rev-vdW-DF2 run on H2O adsorbed on Mo(110) precovered with 1.8 CH2CHCHCH2 per nm², 1.12 nm² cell (remark: this method missed its lab check on clean surfaces; the layer has a lower arrangement that the search missed) finished: adsorption energy, with more negative values meaning stronger binding = -0.60 eV, adsorption energy relative to that on the clean surface (positive = destabilized) = 0.08 eV
r2SCAN+rVV10//rev-vdW-DF2 run on Ru(CH2CHCHCH2)(CO)3 adsorbed on Ru(0001) with an O precoverage of 10.1 nm⁻², supercell area of 1.59 nm² (remark: the same calculation in rev-vdW-DF2 missed its lab check on clean surfaces; a ligand is bound by another atom than usual) finished: adsorption energy, with more negative values meaning stronger binding = -2.22 eV, adsorption energy relative to that on the clean surface (positive = destabilized) = 2.66 eV